Computed values

compound & case & functional & remark & result \\
\hline
bare α-Al2O3(0001) & C atom (in C6H18N3Zr; bonded to 3 H and N; C-N 1.47 Å; one of 5 alike) of reacted ZrCp(NMe2)3 (split into C6H18N3Zr (on Al and O) and C5H5 (on Al)), coverage 0.73 per nm² & r2SCAN+rVV10 & other products may be lower & minimum bond distance r$_{min}$(C–H) 1.09 Å; longest C–H bond length 1.10 Å; perpendicular height above the outermost heavy atom of the adsorbate-free substrate 2.9 Å \\
amorphous InGaZnO$_4$ containing an H_i defect & - & HISS & a learned potential made the glass; not checked against measurements; in r2SCAN it would probably ionise first at some sites & σ of the lowest single-hop E$_m$ over sites (H transfer from metal to metal, charge -1) 0.39 eV \\